Computed values

Within r2SCAN on r2SCAN+rVV10 geometries, a surface Mo atom (bonded to O and 10 Mo, and to F of the adsorbate; 1.1 Å below the adsorbate-free surface's top heavy atom) beside intact adsorbed CF2 on Mo(110) with half a monolayer of O adsorbed at three-fold hollows in a (2×1) pattern (θ = 0.89 nm⁻²) is found to have a net Bader charge of the molybdenum atom in the ground state of 0.51 e and a net Bader charge of the core-ionized molybdenum atom, core-hole charge included of 0.07 e.